Simulation summary

adsorbed SiH<sub>2</sub>Cl<sub>2</sub> on the Co/Si-terminated (100) surface of CoSi at a cyclopentadienyl precoverage of 1.9 nm⁻², lateral cell area: 1.56 nm² | rev-vdW-DF2 (remark: this method missed its lab check on clean surfaces) | adsorption energy (negative values indicate binding) -1.87 eV
H<sub>2</sub> on Ni/Si-terminated NiSi(111) with 6.9 preadsorbed Cl atoms/nm², lateral cell area: 1.16 nm² | r2SCAN+rVV10//rev-vdW-DF2 (remark: the same calculation in rev-vdW-DF2 missed its lab check on clean surfaces) | adsorption energy (negative values indicate binding) -0.07 eV | ΔE<sub>ads</sub> relative to the clean surface (positive = weaker adsorption) -0.01 eV
CH<sub>3</sub>OH adsorbed on the (10-15) surface of Ru precovered with 1.2 chd per nm², 1.69 nm² cell, chd: 1,3-cyclohexadiene | rev-vdW-DF2 (remark: this method missed its lab check on clean surfaces) | adsorption energy (negative values indicate binding) -0.81 eV
SiH<sub>3</sub>Br on a C54 TiSi<sub>2</sub>(131) surface terminated by both Si and Ti atoms (indexed with a < b < c) | rev-vdW-DF2 (remark: this method missed its lab check; some starts fell apart, so it may be short-lived) | adsorption energy (negative values indicate binding) -1.68 eV | E<sub>f</sub> [SiH<sub>4</sub>(g)/HBr(g)/H<sub>2</sub>(g) reference] -2.42 eV
Al(N(CH<sub>3</sub>)<sub>2</sub>)F<sub>2</sub> adsorbed at the (100) face of NiAl with Al termination | rev-vdW-DF2 (remark: this method missed its lab check) | adsorption energy (negative values indicate binding) -3.08 eV | formation energy w.r.t. Al(s) + CH<sub>4</sub>(g) + NH<sub>3</sub>(g) + HF(g) + H<sub>2</sub>(g) -4.07 eV
Sc(Me-amd)Cp2 adsorbed on Al/Sc-terminated Al3Sc(111) precovered with 6.9 H per nm², 2.03 nm² cell, Me-amd: N,N'-dimethylacetamidinate | optB88-vdW//rev-vdW-DF2 (remark: the same calculation in rev-vdW-DF2 missed its lab check on clean surfaces; the search may have missed a lower arrangement of the layer) | adsorption energy (negative values indicate binding) -1.10 eV | ΔE<sub>ads</sub> relative to the clean surface (positive = weaker adsorption) 0.22 eV
Sc(Me-amd)Cp2 adsorbed on Sc/Si-terminated ScSi(010) (axes c < a < b), Me-amd: N,N'-dimethylacetamidinate | rev-vdW-DF2 (remark: this method missed its lab check; an adsorbate's ring lies on the surface, and has nearly left its metal; some starts fell apart, so it may be short-lived) | adsorption energy (negative values indicate binding) -2.62 eV | formation energy (reference phases: Sc(s), CH<sub>4</sub>(g), NH<sub>3</sub>(g), H<sub>2</sub>(g)) 9.82 eV
Ir(acac)3 adsorbed on Ir(111) precovered with 3.1 C2H5 per nm², 1.61 nm² cell, acac: acetylacetonate | r2SCAN+rVV10//rev-vdW-DF2 (remark: the same calculation in rev-vdW-DF2 missed its lab check on clean surfaces) | adsorption energy (negative values indicate binding) -2.06 eV | ΔE<sub>ads</sub> relative to the clean surface (positive = weaker adsorption) 1.00 eV